DFT results

Calculations on monoclinic C₄CdMgN₄S₄ (space group Pc) with HSE06, on the structure from r²SCAN yield an ion-clamped dielectric constant from the HSE06 hybrid functional of 2.63.
With HSE06, on the structure from r²SCAN, we obtain for K3Lu(PO4)2 (space group P-3m1) an ion-clamped dielectric constant from the HSE06 hybrid functional of 2.55.
Calculations on trigonal C₂Na₂Pt (space group P3̄m1) with HSE06, on the structure from r²SCAN+rVV10 yield an ion-clamped dielectric constant from the HSE06 hybrid functional of 7.23.
Calculations on monoclinic Ba₂Br₂O₂Zn (space group C2/m) with HSE06, on the structure from r²SCAN+rVV10 yield an ion-clamped dielectric constant from the HSE06 hybrid functional of 3.46.
Calculations on monoclinic F₄GaHg (space group P2₁/c) with HSE06, on the structure from r²SCAN yield an ion-clamped dielectric constant from the HSE06 hybrid functional of 2.63.
With HSE06, on the structure from r²SCAN+rVV10, we obtain for KAsF6 (space group P3m1) an ion-clamped dielectric constant from the HSE06 hybrid functional of 1.82.
With HSE06, on the structure from r²SCAN, we obtain for CsHfO(AsO4) (space group Pna21) an ion-clamped dielectric constant from the HSE06 hybrid functional of 2.98.
Calculations on CaRe2O8 (space group P4/nnc) with HSE06, on the structure from r²SCAN yield an ion-clamped dielectric constant from the HSE06 hybrid functional of 2.56.
With HSE06, on the structure from r²SCANh, we obtain for rhombohedral As₂K₂O₆Th (space group R3̄m) an ion-clamped dielectric constant from the HSE06 hybrid functional of 3.19.
With HSE06, on the structure from r²SCAN, we obtain for orthorhombic PdPtS₂ (space group Pmmm) an ion-clamped dielectric constant from the HSE06 hybrid functional of 11.00.
With HSE06, on the structure from r²SCAN, we obtain for monoclinic Ca₂Na₃O₆Sb (space group C2/m) an ion-clamped dielectric constant from the HSE06 hybrid functional of 2.98.
With HSE06, on the structure from r²SCAN, we obtain for tetragonal calcium thiocyanate (Ca(SCN)₂) (space group P4̄m2) an ion-clamped dielectric constant from the HSE06 hybrid functional of 3.24.
With HSE06, on the structure from r²SCAN, we obtain for triclinic NbO₁₅P₅ (space group P1) an ion-clamped dielectric constant from the HSE06 hybrid functional of 2.68.
With HSE06, on the structure from r²SCAN, we obtain for monoclinic LiN₂NaO₆ (space group Pc) an ion-clamped dielectric constant from the HSE06 hybrid functional of 2.31.
Calculations on rhombohedral BiC₂NaO₆ (space group R3̄) with HSE06, on the structure from r²SCAN yield an ion-clamped dielectric constant from the HSE06 hybrid functional of 3.20.
With HSE06, on the structure from r²SCAN, we obtain for zircon-type BNbO₄ an ion-clamped dielectric constant from the HSE06 hybrid functional of 5.04.